Simulation summary

1. manganese iron palladium silicide MnFePdSi (F-43m, cubic), platinum incorporated on the palladium sublattice (Pt_Pd), 12.5% Pt-doped: PBEsol D(E) averaged from about 0.4 eV below to about 0.4 eV above E_F 0.484 states/eV per atom, spin polarisation in the vicinity of the Fermi level 42.57 %, net spin magnetisation per cell 39.59 μB, largest atomic spin magnetic moment 3.126 μB